Simulation summary

DFT (r2SCAN) run on gamma-Ge3N4 (Fd-3m, No. 227), -2% uniaxial strain parallel to [001] finished: volume = 10 Å³ per atom
DFT (LDA) run on As2 B5 Bi2 Sb1 (R3m, No. 160) finished: volume = 17 Å³ per atom
DFT (PBEsol) run on YSc2InN4 (Pmmm) finished: volume = 12 Å³ per atom
DFT (r2SCAN) run on SnGeSi2O8 (Cmm2) finished: volume = 9 Å³ per atom
PET-OMAD-S (machine-learned potential) run on Cd3 Mg2 S5 (I-4m2, No. 119) finished: volume = 24 Å³ per atom
BEEF-vdW run on Pd1 Ta1 (P4/mmm, No. 123) finished: volume = 17 Å³ per atom
DFT (r2SCAN) run on S1 Se2 Te1 Zn4 (Amm2, No. 38) finished: volume = 23 Å³ per atom
PET-OMat-S (machine-learned potential) run on Ge1 Sn1 (F-43m, No. 216), +1.5% equibiaxial strain in (001) finished: volume = 30 Å³ per atom
PET-OMAD-S (machine-learned potential) run on LaCu4Ga (Cmmm) finished: volume = 16 Å³ per atom
DFT (r2SCAN) run on kesterite Cu2ZnGeTe4, +1% uniaxial strain parallel to [100] finished: volume = 27 Å³ per atom
TM run on Al6As5Sb (P-4m2), at 1 GPa finished: volume = 23 Å³ per atom
DFT (LDA) run on B1 Ru1 (P-6m2, No. 187) finished: volume = 10 Å³ per atom